First-principles data

| formula | method | r(Hf···C) of the scissile bond in the transition structure [Å] | transition-state imaginary-mode wavenumber with immobile slab atoms, sign dropped [cm^-1] | net Bader charge on the adsorbate in the activated complex [e] | ZPE(TS) − ZPE(reactant state) [eV] |
|---|---|---|---|---|---|
| reaction Hf(MeCp)(CH3)* → Hf(CH3)* + (MeCp)* on Si-terminated HfSi(210) (axes b < c < a) | rev-vdW-DF2 | 2.54 | 71 | -0.13 | -0.07 |